formula; case; functional; remark; interatomic distance of the F-Al bond (adsorbate to substrate) [Å]; height h above the top non-H atom of the adsorbate-free slab [Å]
amorphous Al2O3 bearing 7.2 fluorine atoms per square nanometer; F atom (bonded to Al of the surface) of intact adsorbed NF3, coverage = 0.90/nm2; r²SCAN+rVV10; "one small patch, and a learned potential made the glass; the surface is metastable, as it has a lower form; partly dissociated, with a bond stretched by over 18%; at best metastable, as a reacted form is lower"; 1.93; 0.0